{"compound": "gaseous Mo(CO)4(PMe3)", "system": "name: tetracarbonyl(trimethylphosphine)molybdenum", "method": "ωB97M-V//ωB97X-D3(BJ)", "remark": "not checked against measurements", "vertical ionization energy [eV]": 7.31, "vertical electron affinity [eV]": 1.09, "adiabatic electron affinity [eV]": 1.26, "anion vertical detachment energy [eV]": 1.58}
{"compound": "elementary step CH3C(CH2)CH2* → TMM* + H* on Ru(0001) (TMM = trimethylenemethane)", "system": "tmm: trimethylenemethane", "method": "harmonic transition-state theory on RPBE//rev-vdW-DF2", "log10 of the forward rate constant in s⁻¹ (200 °C)": 9.9, "log10 of the forward rate constant in s⁻¹ (300 °C)": 10.5, "log10 of the forward rate constant in s⁻¹ (400 °C)": 11.0, "log10 of the backward rate constant in s⁻¹ (300 °C, per site at unit coverages)": 6.6}
{"compound": "In2O3 with an amorphous structure", "system": "In atom (bonded to 5 O at 2.01 to 2.38 Å), pristine, quenched model 4", "method": "r2SCAN with semicore states", "remark": "such values missed their lab check, which had only other elements; a learned potential made the glass", "quadrupole coupling C_Q of ¹¹⁵In [MHz]": -269}
{"compound": "peroxide center from intrinsic hole trapping (q = +2) in low-density amorphous InGaZnO4 at 5.53 g/cc", "system": "on atoms at most a few Å from an O site at the VB maximum, starting bond distances to Ga/Zn/Zn = 1.83/1.90/1.91 Å", "method": "HSE", "remark": "a learned potential made the glass; not checked against measurements, and a related check on crystals missed; one site in one model", "transition level below conduction band (+2/0) [eV]": 2.04, "transition level above valence band (+2/0) [eV]": 0.63}
{"compound": "the gas-phase oxidative addition Rh(acac) + H2O → RhH(acac)(OH)", "system": "acac: acetylacetonate", "method": "ωB97X-D3(BJ)", "remark": "a ground state's spin is unsure", "activation entropy at 298 K and 1 bar (from separated reactants, triplet path) [J/(mol K)]": -137.7, "zero-point contribution to the activation enthalpy (from separated reactants, triplet path) [kJ/mol]": -5.2}
{"compound": "free-standing (111) slab of polar orthorhombic (Pca21) ZrO2 with 8 cation layers", "system": "P along c, 1 F⁻ adsorbed on the P+ surface and 1 F substituting for O on the P− surface per 46 Å²", "method": "one-shot HSE06 on r2SCAN+rVV10 orbitals and geometries", "remark": "not checked against measurements; the k-mesh can miss a band edge", "ionisation energy (polarization's positive face) [eV]": 7.89, "ionisation energy (polarization's negative face) [eV]": 7.60, "electron affinity (polarization's positive face) [eV]": 2.55, "electron affinity (polarization's negative face) [eV]": 2.26, "computed band gap (counting any surface states) [eV]": 5.34}
{"compound": "TiN(100) (clean surface)", "system": "reaction Ru(EtCp)2 → C14H17Ru* + H* (by C-H scission, on the surface's metal atoms; Ru(EtCp)2 = bis(ethylcyclopentadienyl)ruthenium) at a full inhibitor layer of acetylacetone (enol) (bound by Hacac → C5H7O2* + ½ H2; 3.4 per nm²), less one molecule per cell,, 1.78 nm² periodic slab model", "method": "r2SCAN+rVV10", "remark": "its electronic state is in doubt", "Bader charge of the reacting Ti atom at the transition state [e]": 1.92, "Bader charge of the reacting C atom at the transition state [e]": 0.00, "Bader charge of the reacting H atom at the transition state [e]": -0.45}
{"compound": "gaseous InBr3(thf)", "system": "name: tribromo(tetrahydrofuran)indium", "method": "binary-encounter-Bethe (BEB) theory on Hartree-Fock orbitals with an ωB97M-V threshold", "remark": "not checked against measurements", "electron-impact ionization rate coefficient (Maxwellian electrons, kT = 2 eV) [m³/s]": 7.3e-16, "electron-impact ionization rate coefficient (Maxwellian electrons, kT = 3 eV) [m³/s]": 6e-15, "electron-impact ionization rate coefficient (Maxwellian electrons, kT = 5 eV) [m³/s]": 3.8e-14, "electron-impact ionization rate coefficient (Maxwellian electrons, kT = 10 eV) [m³/s]": 1.9e-13}
{"compound": "TaB2", "space_group": "P6/mmm", "system": "cobalt diffusing interstitially", "method": "optB86b-vdW on r2SCAN geometries", "remark": "not checked against measurements", "migration barrier (within the (001) plane) [eV]": 2.87, "migration barrier (in all three dimensions) [eV]": 3.09, "solution energy at the highest saddle (against bulk Co) [eV]": 6.73, "energy of the true interstitial above the lowest form, where it takes a host atom's site [eV]": 2.65, "migration barrier as a true interstitial, never resting on a host atom's site [eV]": 0.23}
{"compound": "a-HfO2 (6.7 OH/nm²)", "system": "reaction C4H12NSi* + H2O → C4H13NOSi + H* at a full inhibitor layer of bis(dimethylamino)dimethylsilane (bound by SiMe2(NMe2)2 + H* → SiC4H12N* + C2H7N; 1.7 per nm²), 1.19 nm² periodic slab model", "method": "r2SCAN+rVV10", "remark": "this method missed its lab check on layers' densities and losses; one patch of a glass that a learned potential made; the saddle covers only part of the step", "activation barrier (from the adsorbed state) [eV]": 1.43, "transition-state energy (relative to the separated reactants) [eV]": 0.81}
{"compound": "Rh adatom on bare GaAs(110)", "system": "incl. any reaction with the surface", "method": "r2SCAN+rVV10", "remark": "this method missed its lab check; it reacts with the surface, and a lower structure may well be missing", "binding energy against the free atom (positive if bound) [eV]": 4.51}
{"compound": "a-In-Ga-Zn-O (In:Ga:Zn = 2:1:1) containing an H_i defect", "system": "mean across sites", "method": "DD-PBE0", "remark": "a learned potential made the glass; not checked against measurements; only 8 of 32 sites gave a value; in r2SCAN it would probably ionise first at some sites; a larger cell would probably lower r2SCAN's barrier at most sites", "lowest single-hop barrier (charge -1, from H on metal to a hydroxyl) [eV]": 1.18}